First-principles data

Q: What does r²SCAN+SOC give for hole-type charge carriers in CaMoN3 in C2/m (remark: The undoped crystal's own electrons and holes change the coefficient by 10 μV/K or more up to 10¹⁹ per cm³ at 900 K, and the second set's often at heavier doping and lower temperature too. Those values hang on the gap, and on giving electrons and holes the same relaxation time. r2SCAN usually makes a gap too narrow. HSE06 gives these bands a gap of 1.73 eV)?
A: The Seebeck coefficient (1e+18 cm⁻³ doping, 300 K) is 779 μV/K, the Seebeck coefficient (1e+19 cm⁻³ doping, 300 K) is 581 μV/K, the Seebeck coefficient (1e+20 cm⁻³ doping, 300 K) is 382 μV/K and the Seebeck coefficient (1e+21 cm⁻³ doping, 300 K) is 183 μV/K.

Q: What does HSE06+SOC give for hole-type charge carriers in Cu2CdSnSeS3 in Cm?
A: The Seebeck coefficient (1e+18 cm⁻³ doping, 300 K) is 537 μV/K, the Seebeck coefficient (1e+19 cm⁻³ doping, 300 K) is 346 μV/K, the Seebeck coefficient (1e+20 cm⁻³ doping, 300 K) is 184 μV/K and the Seebeck coefficient (1e+21 cm⁻³ doping, 300 K) is 61 μV/K.

Task: estimate the HSE06+SOC result for electron transport in Ti(SeO3)2 in P21/c.
Answer: Seebeck coefficient (1e+18 cm⁻³ doping, 300 K) -645 μV/K, Seebeck coefficient (1e+19 cm⁻³ doping, 300 K) -448 μV/K, Seebeck coefficient (1e+20 cm⁻³ doping, 300 K) -261 μV/K and Seebeck coefficient (1e+21 cm⁻³ doping, 300 K) -116 μV/K

Q: What does r²SCAN+SOC give for electron transport in Tl2P2S6 in Immm?
A: The Seebeck coefficient (1e+18 cm⁻³ doping, 300 K) is -609 μV/K, the Seebeck coefficient (1e+19 cm⁻³ doping, 300 K) is -412 μV/K, the Seebeck coefficient (1e+20 cm⁻³ doping, 300 K) is -221 μV/K and the Seebeck coefficient (1e+21 cm⁻³ doping, 300 K) is -58 μV/K.

Task: estimate the HSE06+SOC result for electron transport in Al2BiAs in I-42d.
Answer: Seebeck coefficient (1e+18 cm⁻³ doping, 300 K) -207 μV/K, Seebeck coefficient (1e+19 cm⁻³ doping, 300 K) -160 μV/K, Seebeck coefficient (1e+20 cm⁻³ doping, 300 K) -94 μV/K and Seebeck coefficient (1e+21 cm⁻³ doping, 300 K) -41 μV/K

Task: estimate the r²SCAN+SOC result for electron transport in ZrNbO4F in P2221.
Answer: Seebeck coefficient (1e+18 cm⁻³ doping, 300 K) -657 μV/K, Seebeck coefficient (1e+19 cm⁻³ doping, 300 K) -459 μV/K, Seebeck coefficient (1e+20 cm⁻³ doping, 300 K) -262 μV/K and Seebeck coefficient (1e+21 cm⁻³ doping, 300 K) -85 μV/K

Q: What does HSE06+SOC give for hole-type charge carriers in RbCdAuS2 in Pcca?
A: The Seebeck coefficient (1e+18 cm⁻³ doping, 300 K) is 493 μV/K, the Seebeck coefficient (1e+19 cm⁻³ doping, 300 K) is 298 μV/K, the Seebeck coefficient (1e+20 cm⁻³ doping, 300 K) is 125 μV/K and the Seebeck coefficient (1e+21 cm⁻³ doping, 300 K) is 41 μV/K.

Q: What does HSE06+SOC give for electron transport in MoSeS in P-6m2?
A: The Seebeck coefficient (1e+18 cm⁻³ doping, 300 K) is -519 μV/K, the Seebeck coefficient (1e+19 cm⁻³ doping, 300 K) is -321 μV/K, the Seebeck coefficient (1e+20 cm⁻³ doping, 300 K) is -128 μV/K and the Seebeck coefficient (1e+21 cm⁻³ doping, 300 K) is -18 μV/K.

Task: estimate the r²SCAN+U+SOC result for holes in MgNiO3 in R-3.
Answer: Seebeck coefficient (1e+18 cm⁻³ doping, 300 K) 812 μV/K, Seebeck coefficient (1e+19 cm⁻³ doping, 300 K) 614 μV/K, Seebeck coefficient (1e+20 cm⁻³ doping, 300 K) 416 μV/K and Seebeck coefficient (1e+21 cm⁻³ doping, 300 K) 219 μV/K

Q: What does HSE06+SOC give for electron transport in O1-NiO2?
A: The Seebeck coefficient (1e+18 cm⁻³ doping, 300 K) is -627 μV/K, the Seebeck coefficient (1e+19 cm⁻³ doping, 300 K) is -430 μV/K, the Seebeck coefficient (1e+20 cm⁻³ doping, 300 K) is -237 μV/K and the Seebeck coefficient (1e+21 cm⁻³ doping, 300 K) is -88 μV/K.

Q: What does r²SCAN+SOC give for electron transport in hexagonal LaCl3 (remark: The electrons are so heavy that they may hop rather than move in bands, which the calculation assumes)?
A: The Seebeck coefficient (1e+18 cm⁻³ doping, 300 K) is -864 μV/K, the Seebeck coefficient (1e+19 cm⁻³ doping, 300 K) is -666 μV/K, the Seebeck coefficient (1e+20 cm⁻³ doping, 300 K) is -468 μV/K and the Seebeck coefficient (1e+21 cm⁻³ doping, 300 K) is -268 μV/K.

Task: estimate the r²SCAN+SOC result for hole-type charge carriers in Rb3(B12H12)Cl in R-3m (remark: The holes are so heavy that they may hop rather than move in bands, which the calculation assumes).
Answer: Seebeck coefficient (1e+18 cm⁻³ doping, 300 K) 749 μV/K, Seebeck coefficient (1e+19 cm⁻³ doping, 300 K) 550 μV/K, Seebeck coefficient (1e+20 cm⁻³ doping, 300 K) 353 μV/K and Seebeck coefficient (1e+21 cm⁻³ doping, 300 K) 161 μV/K

Q: What does HSE06+SOC give for hole-type charge carriers in Zr2TiPd4Sb4 in I-42m?
A: The Seebeck coefficient (1e+18 cm⁻³ doping, 300 K) is 533 μV/K, the Seebeck coefficient (1e+19 cm⁻³ doping, 300 K) is 335 μV/K, the Seebeck coefficient (1e+20 cm⁻³ doping, 300 K) is 142 μV/K and the Seebeck coefficient (1e+21 cm⁻³ doping, 300 K) is 56 μV/K.

Q: What does HSE06+SOC give for holes in Te2SO7 in Pmn21?
A: The Seebeck coefficient (1e+18 cm⁻³ doping, 300 K) is 598 μV/K, the Seebeck coefficient (1e+19 cm⁻³ doping, 300 K) is 401 μV/K, the Seebeck coefficient (1e+20 cm⁻³ doping, 300 K) is 216 μV/K and the Seebeck coefficient (1e+21 cm⁻³ doping, 300 K) is 79 μV/K.

Task: estimate the r²SCAN+SOC result for electron transport in Na2S2O7 in P-1.
Answer: Seebeck coefficient (1e+18 cm⁻³ doping, 300 K) -422 μV/K, Seebeck coefficient (1e+19 cm⁻³ doping, 300 K) -230 μV/K and Seebeck coefficient (1e+20 cm⁻³ doping, 300 K) -78 μV/K

Task: estimate the HSE06+SOC result for hole-type charge carriers in ordered Sn0.8Ge0.2Te in I4.
Answer: Seebeck coefficient (1e+18 cm⁻³ doping, 300 K) 371 μV/K, Seebeck coefficient (1e+19 cm⁻³ doping, 300 K) 193 μV/K, Seebeck coefficient (1e+20 cm⁻³ doping, 300 K) 94 μV/K and Seebeck coefficient (1e+21 cm⁻³ doping, 300 K) 30 μV/K

Q: What does r²SCAN+SOC give for hole-type charge carriers in Ba3InRhO6 in R-3c?
A: The Seebeck coefficient (1e+18 cm⁻³ doping, 300 K) is 744 μV/K, the Seebeck coefficient (1e+19 cm⁻³ doping, 300 K) is 545 μV/K, the Seebeck coefficient (1e+20 cm⁻³ doping, 300 K) is 346 μV/K and the Seebeck coefficient (1e+21 cm⁻³ doping, 300 K) is 147 μV/K.

Q: What does HSE06+SOC give for hole-type charge carriers in BaSb2B2O7 in R32?
A: The Seebeck coefficient (1e+18 cm⁻³ doping, 300 K) is 520 μV/K, the Seebeck coefficient (1e+19 cm⁻³ doping, 300 K) is 324 μV/K, the Seebeck coefficient (1e+20 cm⁻³ doping, 300 K) is 145 μV/K and the Seebeck coefficient (1e+21 cm⁻³ doping, 300 K) is 38 μV/K.

Task: estimate the HSE06+SOC result for electron transport in MgHg2Cd2Se5 in I-4m2.
Answer: Seebeck coefficient (1e+18 cm⁻³ doping, 300 K) -202 μV/K and Seebeck coefficient (1e+19 cm⁻³ doping, 300 K) -67 μV/K

Task: estimate the HSE06+SOC result for hole-type charge carriers in SrGaSbO5 in C2/c.
Answer: Seebeck coefficient (1e+18 cm⁻³ doping, 300 K) 718 μV/K, Seebeck coefficient (1e+19 cm⁻³ doping, 300 K) 520 μV/K, Seebeck coefficient (1e+20 cm⁻³ doping, 300 K) 322 μV/K and Seebeck coefficient (1e+21 cm⁻³ doping, 300 K) 130 μV/K

Task: estimate the HSE06+SOC result for electron transport in In2BP3O12 in P63/m.
Answer: Seebeck coefficient (1e+18 cm⁻³ doping, 300 K) -419 μV/K, Seebeck coefficient (1e+19 cm⁻³ doping, 300 K) -227 μV/K and Seebeck coefficient (1e+20 cm⁻³ doping, 300 K) -76 μV/K

Q: What does r²SCAN+SOC give for hole-type charge carriers in ordered Mg0.6Hg0.4Se in I-4m2 (remark: The undoped crystal's own electrons and holes change the coefficient by 10 μV/K or more up to 10¹⁸ per cm³ at 900 K, and the second set's often at heavier doping and lower temperature too. Those values hang on the gap, and on giving electrons and holes the same relaxation time. r2SCAN usually makes a gap too narrow. HSE06 gives these bands a gap of 1.35 eV)?
A: The Seebeck coefficient (1e+18 cm⁻³ doping, 300 K) is 546 μV/K, the Seebeck coefficient (1e+19 cm⁻³ doping, 300 K) is 352 μV/K, the Seebeck coefficient (1e+20 cm⁻³ doping, 300 K) is 179 μV/K and the Seebeck coefficient (1e+21 cm⁻³ doping, 300 K) is 43 μV/K.

Task: estimate the r²SCAN+SOC result for hole-type charge carriers in Cu2GaAlS4 in I-42m.
Answer: Seebeck coefficient (1e+18 cm⁻³ doping, 300 K) 565 μV/K, Seebeck coefficient (1e+19 cm⁻³ doping, 300 K) 369 μV/K, Seebeck coefficient (1e+20 cm⁻³ doping, 300 K) 189 μV/K and Seebeck coefficient (1e+21 cm⁻³ doping, 300 K) 72 μV/K

Q: What does HSE06+SOC give for hole-type charge carriers in ordered GeTe0.5Se0.5 in R-3m?
A: The Seebeck coefficient (1e+18 cm⁻³ doping, 300 K) is 255 μV/K, the Seebeck coefficient (1e+19 cm⁻³ doping, 300 K) is 104 μV/K and the Seebeck coefficient (1e+20 cm⁻³ doping, 300 K) is 60 μV/K.